Simulation summary

compound; system; method; remark; result
rutile-type TiO₂ with 2 P on the Ti sublattice and 2 N on the O sublattice per 8-formula-unit cell; most stable configuration found, fully relaxed cell, C2 symmetry; r2SCAN+rVV10; "not checked against measurements; the rutile cell is partly reconstructed"; "⟨Ti–X⟩ bond length 1.952 angstrom; shortest Ti–X bond (X = any bonded atom) 1.825 angstrom; effective number of nearest neighbors around Ti 5.3; maximum displacement d_max of Ti from its ideal site 0.43 angstrom; ⟨P–X⟩ bond length 1.559 angstrom; shortest P–X bond (X = any bonded atom) 1.518 angstrom"
RP-phase Sr₃Ti₂O₇ co-doped with 2 La at the Sr site and 2 Al at the Ti site per 2 f.u.; lowest arrangement found, stress-free, space group Cmcm; r2SCAN+rVV10; not checked against measurements; "⟨Ti–X⟩ bond length 1.944 angstrom; shortest Ti–X bond (X = any bonded atom) 1.923 angstrom; effective number of nearest neighbors around Ti 6; maximum displacement d_max of Ti from its ideal site 0.05 angstrom; maximum displacement d_max of O from its ideal site 0.07 angstrom"
vanadium- and nitrogen-doped TiO₂ anatase (1 V in place of titanium and 1 N in place of oxygen in 8 formula units); most stable ordering identified (Cm), optimized at zero stress; r2SCAN+rVV10; not checked against measurements; "⟨Ti–X⟩ bond length 1.945 angstrom; effective number of nearest neighbors around Ti 5.9; ⟨V–X⟩ bond length 1.824 angstrom; effective number of nearest neighbors around V 4.5"
Gd-doped rutile TiO₂ with 2 Gd replacing Ti and 1 O vacancy per 16 formula units; most stable configuration found, fully relaxed cell, P1 symmetry; r2SCAN+rVV10; "not checked against measurements; the rutile cell is partly reconstructed; the rutile cell can't hold a distortion that may lower it"; "⟨Ti–X⟩ bond length 1.929 angstrom; shortest Ti–X bond (X = any bonded atom) 1.759 angstrom; effective number of nearest neighbors around Ti 5.3; maximum displacement d_max of Ti from its ideal site 0.51 angstrom; ⟨Gd–X⟩ bond length 2.265 angstrom; shortest Gd–X bond (X = any bonded atom) 2.180 angstrom"
beryllium-doped anatase TiO₂ (16 f.u. cell, 1 Ti → Be, 1 additional Be inserted interstitially); most stable configuration found, fully relaxed cell, P1 symmetry; r2SCAN+rVV10; not checked against measurements; "⟨Ti–X⟩ bond length 1.935 angstrom; shortest Ti–X bond (X = any bonded atom) 1.720 angstrom; effective number of nearest neighbors around Ti 5.7; maximum displacement d_max of Ti from its ideal site 0.45 angstrom; ⟨Be–X⟩ bond length 1.651 angstrom; shortest Be–X bond (X = any bonded atom) 1.625 angstrom"
rutile-structured TiO₂; (111) epitaxial film at a biaxial misfit strain of 0%, P42/mnm phase; r2SCAN+rVV10; not checked against measurements; "⟨Ti–X⟩ bond length 1.954 angstrom; shortest Ti–X bond (X = any bonded atom) 1.945 angstrom; effective number of nearest neighbors around Ti 6; maximum displacement d_max of Ti from its ideal site 0.00 angstrom; maximum displacement d_max of O from its ideal site 0.00 angstrom"
rutile TiO2 with 2 Y for Ti and 1 O vacancy in 8 formula units; lowest arrangement found, (110) film clamped to the lattice of MoO2, space group P1; r2SCAN+rVV10; "not checked against measurements; the rutile cell is partly reconstructed; functionals give different space groups; for one orientation of the dopants"; "⟨Ti–X⟩ bond length 1.886 angstrom; shortest Ti–X bond (X = any bonded atom) 1.758 angstrom; effective number of nearest neighbors around Ti 4.7; maximum displacement d_max of Ti from its ideal site 0.77 angstrom; ⟨Y–X⟩ bond length 2.308 angstrom; shortest Y–X bond (X = any bonded atom) 2.153 angstrom"
rutile-structured TiO₂; (110) film strained 25% of the way to the lattice of SnO2, space group Imma; r2SCAN+rVV10; "not checked against measurements; its symmetry isn't settled"; "⟨Ti–X⟩ bond length 1.961 angstrom; shortest Ti–X bond (X = any bonded atom) 1.856 angstrom; effective number of nearest neighbors around Ti 5.8; maximum displacement d_max of Ti from its ideal site 0.14 angstrom; maximum displacement d_max of O from its ideal site 0.01 angstrom"